Computed values

[PBEsol] AlTiTa2N2 (P4/nmm): crystallographic density D_x = 10.51 g/cm^3, mean nearest-neighbour (NN) spacing = 2.207 Å, unit-cell edge length a = 3.040 Å, c = 15.89 Å, Ti-site bond distance averaged over the first neighbor shell = 2.269 Å
[r²SCAN] ordered Zn0.2Hg0.8S0.8Te0.2 (I-4): crystallographic density D_x = 7.145 g/cm^3, mean nearest-neighbour (NN) spacing = 2.480 Å, unit-cell edge length a = 9.371 Å, c = 5.947 Å, mean Hg-site bond distance (CN = 4) = 2.637 Å
[r²SCAN+rVV10] Zn2Pb3Te5 (R3m): crystallographic density D_x = 7.078 g/cm^3, mean nearest-neighbour (NN) spacing = 2.816 Å, unit-cell edge length a = 4.434 Å, c = 57.48 Å, Te-site bond distance averaged over the first neighbor shell = 2.789 Å
[r²SCAN] AgRuMo2 (P4mm): crystallographic density D_x = 10.58 g/cm^3, mean nearest-neighbour (NN) spacing = 2.682 Å, unit-cell edge length a = 3.204 Å, c = 6.129 Å, mean Ag-site bond distance (CN = 14) = 2.969 Å
[r²SCAN] ZnIn2SiO6 (R3): crystallographic density D_x = 6.548 g/cm^3, mean nearest-neighbour (NN) spacing = 1.890 Å, unit-cell edge length a = 5.195 Å, c = 13.64 Å, mean Si-site bond distance (CN = 6) = 1.819 Å
[r²SCAN] Cu4HgO5 (I4/m) (remark: doubtful: two programs disagree under PBEsol): crystallographic density D_x = 8.456 g/cm^3, unit-cell edge length a = 7.210 Å, c = 4.041 Å
[PBEsol] NbRhO4 (Cmmm): crystallographic density D_x = 6.540 g/cm^3, mean nearest-neighbour (NN) spacing = 1.991 Å, unit-cell edge length a = 6.503 Å, b-axis lattice constant = 6.580 Å, c = 3.083 Å, mean Nb-site bond distance (CN = 6) = 1.997 Å
[r²SCAN] Ba3As2O8 (R-3m): crystallographic density D_x = 5.573 g/cm^3, mean nearest-neighbour (NN) spacing = 1.914 Å, unit-cell edge length a = 5.783 Å, c = 21.29 Å, mean As-site bond distance (CN = 4) = 1.695 Å [measured: density = 5.612 g/cm³ (trigonal), a = 5.753, c = 21.18 Å (trigonal)]